Computed values

| formula | symmetry | functional | maximum ρλ over the transport axes [×10⁻¹⁶ Ω m²] |
|---|---|---|---|
| Pt$_{3}$PdSe$_{8}$ | R$\bar{3}$m, rhombohedral | r²SCAN+rVV10 | 456 |